YCu4Zn2 (space group I4/mmm) / LDA / atomic volume: 13.5 Å³ per atom
ordered In0.75Al0.25As0.5P0.5 (space group P3m1) / PET-OMat-S (machine-learned potential) / heat of formation: -0.28 eV per atom
KTlPb2Br6 (space group R3), fixed KTlSn2Br6 cell / DD-r²SCANH / computed minimum direct energy gap: 4.319 eV
SrBi2Sc2O7 (space group R32) / MS-PBEl / conduction-band effective mass: 2.00 m₀
V4Cr (space group R-3m), [11-20]–[0001] shear strain: +2.25% / HSE06 / near-Fermi-level density of states (DOS, window half-width ≈ 0.2 eV): 0.919 states/eV per atom / strain energy E_s: 1.088 meV per atom / shearing stress: 1.342 GPa
Sr2Ru4Si2AsP (space group Amm2) / HSE06 / wavenumber of the lowest-lying optical phonon at the Brillouin zone centre (negative if imaginary): 117.6 cm^-1
Cu (space group Fm-3m), +1% biaxial strain in the (110) plane / GFN1-xTB (tight binding) / strain energy E_s: 0.577 meV per atom / average of the two in-plane principal stresses (tension taken as positive): 0.764 GPa
Cu2VTeS3 (space group Cm) / r²SCAN+D3(BJ) / heat of formation: -0.53 eV per atom
FeIr4Ge3 (space group P4/mmm) / PBEsol / atomic volume: 14.0 Å³ per atom
Sr2HgO3 (space group R-3m) / PBEsol / atomic volume: 18.6 Å³ per atom
LaZnAl (space group C2/m) / vdW-DF2 (remark: doubtful: it includes the strain energy of another functional's geometry) / heat of formation: -0.42 eV per atom
Mg6Hf2ZrIn3 (space group C2/m) / SevenNet-0 (machine-learned potential) / bulk elastic modulus: 68 GPa
BaSrZn (space group F-43m) / HSE06 / atomic volume: 44.8 Å³ per atom
GaO (space group I4/mmm) / mBJ / computed VBM–CBM gap: 3.23 eV
BaRh2In (space group R-3m) / r²SCAN+D3(BJ) / near-Fermi-level density of states (DOS, window half-width ≈ 0.2 eV): 0.701 states/eV per atom / Fermi-surface average of v_F: 3.852 10⁵ m/s
In3AsS3 (space group Cm), +4.5% uniaxial deformation along [001], cell otherwise fixed / PBEsol / wavenumber of the lowest-lying optical phonon at the Brillouin zone centre (negative if imaginary): 31.63 cm^-1